Computed values

pristine p(2×2)-reconstructed Si0.5Ge0.5(100) slab with tilted dimers after Br adsorption at 13.1 per nm², 1.23 nm² cell | r2SCAN+rVV10 (remark: a rebuilt layer, which a real surface needn't reach; one random arrangement of the alloy) | number of broken back bonds in the cell: 9
SrTiO3(001) (tetragonal, SrO-terminated), starting from the bare surface, with 5.0 O per square nanometre exchanged for 2 Cl apiece, 1.21 nm² cell | r2SCAN+rVV10 (remark: a rebuilt layer, which a real surface needn't reach) | number of broken back bonds in the cell: 14